First-principles data

| Crystal | Symmetry | System | Method | Remark | Result | experimental value |
|---|---|---|---|---|---|---|
| HfZrO4 | Pc | N on O's site next to a vacancy of O, polar orthorhombic phase, Hf and Zr in alternate (001) planes, charge 0, spin 1/2, on the O site with 1 Hf and 2 Zr at a mean 2.11 Å and the O site with 2 Hf and 2 Zr at a mean 2.19 Å, about C1 symmetry, nucleus: Hf with 6 O at 2.06 to 2.27 Å and 1 N at 2.15 Å, 6.1 Å from the atom with the most spin | HSE06 | the isotropic part lacks core polarization | isotropic hyperfine coupling constant of ¹⁷⁷Hf 25.1 MHz; ¹⁷⁷Hf anisotropic hyperfine parameter b (A∥ = a + 2b) 0.89 MHz | - |
| O-site F in amorphous In-Ga mixed oxide ([In]:[Ga] = 3:1) | - | fourfold O site in the pristine host, with Ga at 1.93 Å and In at 2.14, 2.16 and 2.27 Å | HISS | a learned potential made the glass; not checked against measurements; one site in one model | trap depth Ec − Et (+/-) -0.87 eV | - |
| amorphous HfO2 with 6.7 OH/nm² | - | reaction [C4H10O3P]H* + HfI4 → [C4H10O3P]HfI3* + HI at a full inhibitor layer of butylphosphonic acid (bound by BuPO3H2 + OH* → PC4H10O3* + H2O; 3.3 per nm²), 1.19 nm² surface unit cell | r2SCAN+rVV10 | one patch of a glass that a learned potential made | interatomic distance between the reacting hydrogen and iodine atoms at the transition state 1.79 Å; interatomic distance between the reacting hafnium and oxygen atoms at the transition state 2.15 Å; interatomic distance between the reacting oxygen and hydrogen atoms at the transition state 1.41 Å; interatomic distance between the reacting hafnium and iodine atoms at the transition state 3.10 Å | - |
| the reaction AlH2(Cp)* → AlH2* + (Cp)* on Al/Co-terminated CoAl(110) | - | - | harmonic transition-state theory on r2SCAN+rVV10//rev-vdW-DF2 | the same calculation in rev-vdW-DF2 missed its lab check on barriers; the energy of spin polarization is rev-vdW-DF2's; the program warned about an electronic state; the slab's lower magnetic state isn't used | log10 of the rate constant of the forward reaction in s⁻¹ at 200 °C 5.5; log10 of the rate constant of the forward reaction in s⁻¹ at 300 °C 6.9; log10 of the rate constant of the forward reaction in s⁻¹ at 400 °C 7.9; log10(k_rev/s⁻¹) at 300 °C, per site at unit coverages 9.2; log10 of the reactive sticking coefficient at 300 °C 0.0 | - |
| gas-phase reaction e + CHFClBr → CHClBr + F⁺ + 2e | - | - | B2GP-PLYP-D3(BJ)//ωB97X-D3(BJ) | this method's mean absolute error is over its lab check's limit | thermodynamic threshold energy at 0 K 21.88 eV | - |
| an isolated pair of neutral Ru and Ag atoms | - | lowest electronic state found, head-on collision, by centre-of-mass energy | scalar-relativistic r2SCAN | not checked against measurements | minimum approach distance at an energy of 1 eV 1.998 Å; minimum approach distance at an energy of 3 eV 1.885 Å; minimum approach distance at an energy of 10 eV 1.682 Å; minimum approach distance at an energy of 30 eV 1.439 Å; minimum approach distance at an energy of 100 eV 1.163 Å; minimum approach distance at an energy of 300 eV 0.924 Å | - |
| amorphous In-Ga-Zn oxide (In:Ga:Zn = 2:1:1) | - | O atom (bonded to 2 In and 1 Ga; to 2 In, 1 Ga and 1 Zn without the defect; 3.91 Å from the defect) at interstitial H (charge +1; as a hydroxyl; nearest metals Zn at 2.4 Å, In at 2.6 Å, Zn at 2.6 Å, Ga at 2.7 Å and In at 2.8 Å) | r2SCAN | such values missed their lab check; a learned potential made the glass; includes a lasting rearrangement of the glass | C_Q(¹⁷O) 4.04 MHz; EFG asymmetry parameter η 0.70 | - |
| one added water molecule (whole or as two hydroxyls) in amorphous In-Ga-Zn oxide (In:Ga:Zn = 3:2:1) | - | at a site beside a void where it rests at charge 0 as two hydroxyls, with O bonded to Ga at 1.88 Å, In at 2.24 Å, and O bonded to Ga at 1.98 Å, In at 2.19 Å, In at 2.37 Å | DD-PBE0 | a learned potential made the glass; not checked against measurements, and a related check on crystals missed; one site in one model | E_2OH − E_molecule -0.84 eV | - |
| scandium trialuminide | Pm-3m | substitutional P on the Al site | r2SCAN + defect scattering theory | not checked against measurements | dilute-limit defect resistivity per at.% 6.93 μΩ cm per at.% | - |
| splitting of surface-bound Ta(CH3O)3(NH2) into surface-bound Ta(CH3O)3 and NH2 on the nitrogen-terminated (10-11) face of the epsilon phase of TaN | - | - | harmonic transition-state theory on optB88-vdW//rev-vdW-DF2 | the same calculation in rev-vdW-DF2 missed its lab check on barriers | log10 of the rate constant of the forward reaction in s⁻¹ at 200 °C 6.2; log10 of the rate constant of the forward reaction in s⁻¹ at 300 °C 7.7; log10 of the rate constant of the forward reaction in s⁻¹ at 400 °C 8.8; log10(k_rev/s⁻¹) at 300 °C, per site at unit coverages 4.4 | - |
| otherwise H-covered Si(001)-2×1, with one Sb atom in the nearest like top site that isn't bonded to the site | - | reaction Cl* + H* → HCl(g) (recombinative desorption) at the two atoms of one dimer (Si-Cl and Si-H), no H on Sb, 2.36 nm² cell | transition-state theory on RPBE//r2SCAN+rVV10 | r2SCAN+rVV10 missed its lab check on barriers; the products lie above the transition state; the saddle may be that of another motion | log10 of the rate coefficient for crossing the barrier, in s⁻¹, at 400 °C -4.2; log10 of the rate coefficient for crossing the barrier, in s⁻¹, at 600 °C 0.2; log10 of the rate coefficient for crossing the barrier, in s⁻¹, at 800 °C 3.0; log10 of the rate coefficient for crossing the barrier, in s⁻¹, at 1000 °C 4.8 | - |
| clean Si0.25Ge0.75(001)-2×1 | - | band of the Si-H stretch of SiH bonded to two Ge and Si (one mode per cell) at the reacting site after the step Si2H6(g) → Si2H5* + H* (at the two atoms of one dimer (bare Si and bare Si)), 2.5 nm² supercell | rev-vdW-DF2 | not checked against measurements; the product may have lower forms | IR band intensity per simulation cell (electric field along the surface normal) 11 km/mol | - |
| a-InGaZnO4 | - | O atom (neighbours Ga at 1.87 Å (which has 3 O), Zn at 1.98 Å (4 O), Zn at 2.01 Å (4 O), Zn at 2.11 Å (6 O); 2.68 Å from the defect) at an O vacancy (charge +1; the missing O was bonded to 1 In, 1 Ga and 1 Zn; nearest metals Ga at 1.7 Å, Zn at 2.1 Å, In at 2.2 Å, Zn at 2.8 Å and Zn at 3.0 Å) | r2SCAN | not checked against measurements; a learned potential made the glass; this form is never the stable one in HSE06 | ¹⁷O a_iso -33.7 MHz; ¹⁷O hyperfine tensor eigenvalue closest to zero -23.7 MHz; intermediate-magnitude principal component of the oxygen-17 hyperfine interaction -23.9 MHz; ¹⁷O HFC tensor principal value of greatest magnitude -53.4 MHz | - |
| amorphous InGaZnO_x (In/Ga/Zn molar ratio 2/2/1) | - | Ga atom (bonded to 4 O at 1.84 to 1.87 Å) (the lower in coupling of 2 such), pristine structure from quench run 5 | r2SCAN with semicore states | such values missed their lab check; a learned potential made the glass | NQCC C_Q for Ga-71 -11.0 MHz | - |
| an isolated pair of neutral Zr and Tl atoms | - | lowest electronic state found, classical scattering by the repulsive part of the potential, Zr striking Tl at rest, by laboratory energy | scalar-relativistic r2SCAN | not checked against measurements | nuclear stopping cross-section Sn(E) at E = 145 eV 347 eV Å²; nuclear stopping cross-section Sn(E) at E = 434 eV 661 eV Å²; nuclear stopping cross-section Sn(E) at E = 1446 eV 1270 eV Å²; nuclear stopping cross-section Sn(E) at E = 4339 eV 2100 eV Å² | - |
| amorphous In-Zn-O with In:Zn = 2:1 | - | In atom (bonded to 5 O; 2.97 Å from the defect) at interstitial H (charge -1; as H on metal; nearest metals Zn at 1.6 Å, Zn at 1.7 Å, In at 3.0 Å, Zn at 3.3 Å and In at 3.4 Å) | LAK on r2SCAN geometries | such values missed their lab check, which had only other elements; a learned potential made the glass; usually not the lowest form at this charge | C_Q(¹¹⁵In) -232 MHz | - |
| Cu(111) (clean surface) | - | (cyclopentadienyl)tris(dimethylamido)hafnium adsorbed on a full inhibitor layer of benzenethiol (bound by PhSH → C6H5S* + ½ H2; 5.4 per nm²), less one molecule per cell,, 1.48 nm² surface unit cell | optB88-vdW//r2SCAN+rVV10 | not checked against measurements | energy of molecular adsorption, with negative values meaning bound -0.87 eV | - |
| Rh(hfac)(CO)2/CH3OH thermal ALD process for Rh on Rh(111) | - | doses: 10 Pa for 2 s then 100 Pa for 10 s, with 5 s purges, hfac: hexafluoroacetylacetonate | a mean-field microkinetic model on optB88-vdW//rev-vdW-DF2 (worse than guessing on published processes) | this model missed its lab check; the model has no sink for the precursor's carbon, so any that stays limits growth; no growth of Rh, with solid RhF3 favoured; that may be false, as this functional puts deposition too far uphill | net areal density of Rh atoms added per cycle at 300 °C 0.00 atoms/nm² | - |
| the reaction SiF3I* → SiF3* + I* on Si-terminated NiSi2(111) | - | - | RPBE//rev-vdW-DF2 | not checked against measurements | ΔEr (each adsorbed species calculated separately) -0.87 eV | - |
| wolfram | Im-3m | at a constant hydrostatic pressure of 8 GPa | PBEsol | - | unit cell dimension a 3.129 Å | W (bcc, Im-3m) at ambient pressure: a = 3.16 Å (pyrolytic deposit) |
| Σ83 (992)[1-10] symmetric tilt grain boundary in bcc Ta | - | - | r2SCAN | may depend on the cell's size | radius of the largest interstitial hole, to the nearest nucleus 2.07 Å | - |
| surface reaction cyclo[CH(CH2CH3)CH2CH2CH2CH2](ads) → cyclo[C(CH2CH3)CH2CH2CH2CH2](ads) + H(ads) on Ru(10-11) | - | - | harmonic transition-state theory on RPBE//rev-vdW-DF2 | - | log10(k_rev/s⁻¹) at 300 °C, per site at unit coverages 6.8; log10 of the reactive sticking coefficient at 300 °C -15.0 | - |
| enargite-type Cu3SbS4 | - | DFT structure at the r2SCAN level, a axis longest and c shortest | PBEsol | its Fermi surface is small, so slight doping could change this greatly; it has a gap, or nearly one, in some functional, so may be no metal | G/A (ballistic) across (001) 0.0261 ×10¹⁵ S/m²; G/A (ballistic) across (100) 0.0382 ×10¹⁵ S/m²; G/A (ballistic) across (010) 0.0276 ×10¹⁵ S/m²; G/A (ballistic) across (110) 0.0322 ×10¹⁵ S/m²; G/A (ballistic) across (101) 0.0308 ×10¹⁵ S/m²; G/A (ballistic) across (011) 0.0263 ×10¹⁵ S/m² | - |
| clean Al(110) surface after uptake of 1.1 O atoms/nm² | - | reaction H2O(g) → O(surface) + H2(g), surface unit cell of 0.90 nm² | RPBE//r2SCAN+rVV10 | r2SCAN+rVV10 missed its lab check | average ΔE of reaction over the coverage range from zero to the present coverage -1.22 eV | - |